Computed values

Compound, Space group, System, Functional, Result
IrCoGe2, Pmn21, -1% uniaxial strain along [010], PET-MAD-S 1.6 (machine-learned potential), "energy relative to the unstrained cell 1.025 meV/atom; uniaxial stress, positive in tension -2.407 GPa"
CdAg2SiS4, Pmn21, "+1.6% biaxial strain in the (010) plane, other dimensions held", DFT (r2SCAN), "energy relative to the unstrained cell 4.619 meV/atom; mean in-plane stress, positive in tension 2.014 GPa"